Simulation summary

formula  symmetry  method  result
Cd1 Co1 Na2 O4  I-4  r2SCAN+U shifted to the HSE06 gap  calculated absorption onset energy minus bandgap 0.09 eV; E_onset (direct absorption, α = 10/μm) 2.84 eV; direct contribution to the absorption coefficient at 589 nm 0.00 per μm; ideal solar cell efficiency η (thickness L = 0.5 μm, direct absorption) 10.6 %
MnRh4Ga3  R-3m  r²SCAN  intensity reflection coefficient at 450 nm 47 %; intensity reflection coefficient at 550 nm 49 %; intensity reflection coefficient at 633 nm 48 %; intensity reflection coefficient at 650 nm 48 %
Mn1 Ni5 Pt6  Cmmm  r²SCAN  principal EFG component Vzz at the Mn site -1.56 ×10²¹ V/m²; Mn-site field-gradient asymmetry parameter 0.26; magnitude of CQ(Mn) 12.5 MHz; highest pure quadrupole resonance frequency of manganese 3.69 MHz
Nb5 Ta2 W5  C2/m  r²SCAN  principal EFG component Vzz at the Ta site 6.47 ×10²¹ V/m²; Ta-site field-gradient asymmetry parameter 0.02; magnitude of CQ(Ta) 496 MHz; highest pure quadrupole resonance frequency of tantalum 106 MHz
As2 In1 Pt7  I4/mmm  r²SCAN  real dielectric function ε1(633 nm) -3.2; optical dielectric constant (imaginary part, 633 nm) 24
Ba2 In6 Pt1 Rh1  Immm  r²SCAN  Im ε_inter at ħω = 0.5 eV 23; Im ε_inter at ħω = 0.75 eV 27; Im ε_inter at ħω = 1 eV 31; Im ε_inter at ħω = 1.25 eV 34; Im ε_inter at ħω = 1.5 eV 31; Im ε_inter at ħω = 2 eV 25
Ag1 Au1 Cu2  P4/mmm  r²SCAN  Cu 3d electron count per atom (filled states) 9.8; centre of gravity of the occupied Cu 3d states with respect to the Fermi energy -2.56 eV; Ag 4d electron count per atom (filled states) 9.8; centre of gravity of the occupied Ag 4d states with respect to the Fermi energy -5.15 eV; Au 5d electron count per atom (filled states) 9.7; centre of gravity of the occupied Au 5d states with respect to the Fermi energy -4.92 eV
Au3 Sc2 Zn5  Cmc21  r²SCAN  N_3d(EF) of Sc in states/(eV·Sc atom) 0.90; N_5d(EF) of Au in states/(eV·Au atom) 0.054; N_3d(EF) of Zn in states/(eV·Zn atom) 0.006
Ag5 In1  C2/m  r²SCAN  density of states at the Fermi energy 0.28 per eV per atom
Cr6 P4 Y1  P-6m2  r²SCAN  Bader volume averaged over Y sites 14.1 Å^3; Bader volume averaged over Cr sites 11.3 Å^3; Bader volume averaged over P sites 19.2 Å^3
NbRh6Pt2  C2/m  r²SCAN  unscreened intraband plasma energy 4.33 eV; minimum principal-axis bare plasma energy ħω_p,min 4.13 eV; plasmonic figure of merit −ε′/ε″ at 633 nm 0.49; total solar absorptance of an opaque surface 24 %; daylight transmittance of a 10 nm film 11 %; spectral width of the hyperbolic regime 0.00 eV
Ca4CuAg3  Pmm2  r²SCAN  nearest-neighbour bond length d(Cu–Ag) 2.68 Å; Ag–Ag nearest-neighbor distance 2.81 Å; nearest-neighbour bond length d(Ca–Cu) 3.05 Å; nearest-neighbour bond length d(Ca–Ag) 3.07 Å